mBEEF predicts that Mo2ZnO4 (space group Fd-3m, no. 227) has a density of electronic states g(E) within roughly 0.4 eV on either side of the Fermi level of 0.497 states/eV per atom.